Simulation summary

[rev-vdW-DF2//r²SCAN+rVV10] FeF3(01-12) slab at its fivefold-coordinated site, reaction Fe* + 3 F* + 2 Al(CH3)3(g) → Fe vacancy + FeF(CH3)2(g) + 2 AlF(CH3)2(g) at a top Fe atom (originally bonded to 5 F), 1.33 nm² surface cell (remark: r2SCAN+rVV10 missed its lab check on which materials etch): overall reaction energy, normalized per atom removed = 1.85 eV
[HSE06-D3(BJ)//r²SCAN+rVV10] (-111) facet of HfF4, reaction Hf* + 4 F* + 2 Ga(NMe2)3(g) → Hf vacancy + HfF2(NMe2)2(g) + 2 GaF(NMe2)2(g) at a top Hf atom (originally bonded to 6 F), 1.78 nm² surface cell (remark: r2SCAN+rVV10 missed its lab check on which materials etch): overall reaction energy, normalized per atom removed = 3.57 eV
[RPBE//r²SCAN+rVV10] (111) facet of CdF2, reaction Cd* + 2 F* + 2 HBr(g) → Cd vacancy + CdBr2(g) + 2 HF(g) at a top Cd atom (originally bonded to 7 F), 1.50 nm² surface cell (remark: r2SCAN+rVV10 missed its lab check on which materials etch): overall reaction energy, normalized per atom removed = 0.42 eV
[HSE06-D3(BJ)//r²SCAN+rVV10] crystalline PdCl2 (Pnnm), etch reaction PdCl2(s) + N2H4(g) → PdCl2(N2H4)(g) (remark: only r2SCAN+rVV10 has a lab check's verdict): overall reaction energy, normalized per atom removed = 1.04 eV
[r²SCAN+rVV10] crystalline GaF3 (R-3c), etch reaction GaF3(s) + 2 NMe3(g) → GaF3(NMe3)2(g): overall reaction energy, normalized per atom removed = -0.27 eV
[r²SCAN+rVV10] crystalline SnO2 (P42/mnm), etch reaction SnO2(s) + 4 CH3SH(g) → Sn(SCH3)4(g) + 2 H2O(g): overall reaction energy, normalized per atom removed = 0.31 eV
[HSE06-D3(BJ)//r²SCAN+rVV10] MnCl2(10-14), reaction Mn* + 2 Cl* + HNMe2(g) → Mn vacancy + MnCl(NMe2)(g) + HCl(g) at a top Mn atom (originally bonded to 5 Cl), 1.58 nm² cell (remark: r2SCAN+rVV10 missed its lab check on which materials etch): overall reaction energy, normalized per atom removed = 4.38 eV
[ωB97M-V//r²SCAN+rVV10] CuCl(110), reaction Cu* + Cl* + 2 NMe3(g) → Cu vacancy + CuCl(NMe3)2(g) at a top Cu atom (originally bonded to 3 Cl), 1.60 nm² cell (remark: not checked against measurements; the whole slab distorted, so it may not be the real surface): overall reaction energy, normalized per atom removed = 0.49 eV
[rev-vdW-DF2//r²SCAN+rVV10] Cu2O(111) at zero adsorbate coverage, reaction Cu* + HCl(g) + 2 NH3(g) → Cu vacancy holding 1 H + CuCl(NH3)2(g) at a top Cu atom (originally bonded to 1 O), 1.24 nm² surface cell (remark: not checked against measurements; its electronic state is in doubt): overall reaction energy, normalized per atom removed = -0.71 eV
[HSE06-D3(BJ)//r²SCAN+rVV10] YF3(010) carrying one additional YF3 formula unit, reaction Y* + 3 F* + 3 Al(CH3)3(g) → Y(CH3)3(g) + 3 AlF(CH3)2(g) at the added Y atom (originally bonded to 6 F), 1.66 nm² surface cell (remark: r2SCAN+rVV10 missed its lab check on which materials etch): overall reaction energy, normalized per atom removed = 5.18 eV
[RPBE//r²SCAN+rVV10] (10-10) facet of LaCl3, reaction La* + 3 Cl* + N2H4(g) → La vacancy + LaCl3(N2H4)(g) at a top La atom (originally bonded to 8 Cl), 1.96 nm² surface cell (remark: not checked against measurements): overall reaction energy, normalized per atom removed = 1.30 eV
[r²SCAN+rVV10] ScF3 (100) facet at its site of sixfold coordination, reaction Sc* + 3 F* + pyridine(g) → Sc vacancy + ScF3(py)(g) (py = pyridine) at a top Sc atom (originally bonded to 6 F), 1.62 nm² surface cell (remark: not checked against measurements; includes a rearrangement of the surface; the vacancy's form may be peculiar to r2SCAN+rVV10): overall reaction energy, normalized per atom removed = 2.96 eV
[r²SCAN+rVV10] sixfold-coordinated site on the α-AlF3 (01-12) surface, reaction Al* + 3 F* + C2H6(g) → Al vacancy + AlF2(C2H5)(g) + HF(g) at a top Al atom (originally bonded to 6 F), 1.92 nm² surface cell (remark: this method missed its lab check on which materials etch): overall reaction energy, normalized per atom removed = 7.63 eV
[HSE06-D3(BJ)//r²SCAN+rVV10] bulk NiO (Fm-3m), etch reaction NiO(s) + 2 HCl(g) + 2 NH3(g) → NiCl2(NH3)2(g) + H2O(g) (remark: only r2SCAN+rVV10 has a lab check's verdict; another spin state is close in energy): overall reaction energy, normalized per atom removed = -1.33 eV
[rev-vdW-DF2//r²SCAN+rVV10] crystalline InF3 (R-3c), etch reaction InF3(s) + 3 Hacnac(g) → In(acnac)3(g) + 3 HF(g) (acnac = 4-iminopent-2-en-2-olate) (remark: only r2SCAN+rVV10 has a lab check's verdict): overall reaction energy, normalized per atom removed = 2.07 eV
[RPBE//r²SCAN+rVV10] fluorinated m-HfO2(-111) with 18.3 F/nm², reaction Hf* + 4 F* + N2H4(g) → Hf vacancy + HfF4(N2H4)(g) at a top Hf atom (originally bonded to 6 F; already out on the surface, 6.3 Å from its lattice site), rebuilt surface structure, A_cell = 1.31 nm² (remark: not checked against measurements; the surface has many rebuilt forms, and lower ones may exist; the surface is metastable, as it has a lower form): overall reaction energy, normalized per atom removed = 0.23 eV